First-principles data

| compound | system | method | remark | barrier height ΔE‡ [eV] | activation barrier for the reverse reaction, starting from the adsorbed products [eV] | effective activation barrier E$_{eff}$ (maximum height of any state above any preceding state, desorption included) [eV] |
|---|---|---|---|---|---|---|
| amorphous SiO$_2$ surface with 4.1 OH groups per square nanometer | reaction O-H* + O-Al(OiPr)2* → (O)2Al(OiPr)* + iPrOH (later ligand exchange; following O-H* + Al(OiPr)3 → O-Al(OiPr)2* + iPrOH; the grafted Al is bonded to one O and one OH of the surface), simulation box cross-sectional area: 1.45 nm2 | r²SCAN+rVV10 | this method missed its lab check on barriers; one patch of a glass that a learned potential made | 0.08 | 0.27 | 1.99 |